Calculated properties

| compound | system | functional | remark | result |
|---|---|---|---|---|
| elementary step cyclo[C(CCH)CCHCHCHCH]* → cyclo[C(C)CCHCHCHCH]* + CH* over Mo(110) | - | RPBE//rev-vdW-DF2 | - | E_a from the adsorbed reactant 1.15 eV |
| cleavage of chlorine from surface-bound SiClF, with SiF and Cl both staying adsorbed, on tetragonal WSi2(112) terminated by silicon | - | r²SCAN+rVV10//rev-vdW-DF2 | the same calculation in rev-vdW-DF2 missed its lab check | E_a from the adsorbed reactant 0.37 eV |
| the reaction RuOF4* → RuOF3* + F* on Ru(0001) | - | rev-vdW-DF2 | this method missed its lab check | E_a from the adsorbed reactant 0.25 eV; transition-state energy relative to the gas-phase reactant -4.36 eV |
| cyclo[CH(SiCl2)CHCHCHCH](ad) → C5H5(ad) + SiCl2(ad) on MoSi2(112) (tetragonal, Si-terminated, C5H5 = cyclopentadienyl) | - | RPBE//rev-vdW-DF2 | the surface itself rearranges | E_a from the adsorbed reactant 1.10 eV |
| CH2OH* → HCHO* + H* on the Mo/N-terminated β-Mo2N(001) surface | - | r²SCAN+rVV10//rev-vdW-DF2 | the same calculation in rev-vdW-DF2 missed its lab check; the program warned about an electronic state | E_a from the adsorbed reactant 0.69 eV |
| reaction iPr-dad* → 2 CH3CH(CH3)NCH* on Al/Ni-terminated NiAl(110) | iPr-dad: 1,4-diisopropyl-1,4-diazabutadiene | r²SCAN+rVV10//rev-vdW-DF2 | the same calculation in rev-vdW-DF2 missed its lab check | E_a from the adsorbed reactant 0.71 eV; transition-state energy relative to the gas-phase reactant -1.72 eV |
| Al(CH3CH(CH2)CH3)2Cl* → Al(CH3CH(CH2)CH3)2* + Cl* on the Al/Rh-terminated RhAl(110) surface | - | r²SCAN+rVV10//rev-vdW-DF2 | the same calculation in rev-vdW-DF2 missed its lab check; an adsorbate has partly split | E_a from the adsorbed reactant 0.27 eV |
| O-transfer step from adsorbed IrO(CH2CHCHCH2) to the Ir(111) surface, IrO(CH2CHCHCH2)* → Ir(CH2CHCHCH2)* + O* | - | r²SCAN+rVV10//rev-vdW-DF2 | the same calculation in rev-vdW-DF2 missed its lab check | E_a from the adsorbed reactant 0.56 eV |
| the reaction SiF2I2* → SiF2I* + I* on Si-terminated Mo3Si(110) | - | optB88-vdW//rev-vdW-DF2 | the same calculation in rev-vdW-DF2 missed its lab check; the barrier may be too low, as DFT didn't follow the whole path | E_a from the adsorbed reactant 0.01 eV; transition-state energy relative to the gas-phase reactant -1.72 eV |
| scission of AlClI3* into AlI3* and Cl* on γ-TiAl(110) terminated by Al | - | r²SCAN+rVV10//rev-vdW-DF2 | the same calculation in rev-vdW-DF2 missed its lab check; a bond is so stretched that an adsorbate may be little more than its pieces; the saddle has no imaginary mode on a rigid slab; the slab's lower magnetic state isn't used; a reactant or product has no intact minimum; further bonds break past the saddle | E_a from the adsorbed reactant 0.04 eV |
| the reaction CH3NHCH2* → CH3NHCH* + H* on Al/Co-terminated CoAl(110) | - | r²SCAN+rVV10//rev-vdW-DF2 | the same calculation in rev-vdW-DF2 missed its lab check; the slab's lower magnetic state isn't used | E_a from the adsorbed reactant 0.26 eV |
| splitting of surface-bound C2H2 into 2 surface-bound CH fragments on aluminum-terminated Al3Ta(110) | - | rev-vdW-DF2 | this method missed its lab check | E_a from the adsorbed reactant 0.85 eV; transition-state energy relative to the gas-phase reactant -0.93 eV |